Simulation summary

Compound; System; Theory; Remark; E_ads (negative if bound) [eV]
RuCl2(CO)3 adsorbed on Ru(0001) precovered with 15.7 Zn per nm²; 1.59 nm² cell; optB88-vdW//rev-vdW-DF2; "the same calculation in rev-vdW-DF2 missed its lab check on clean surfaces; it may split as it lands"; -2.33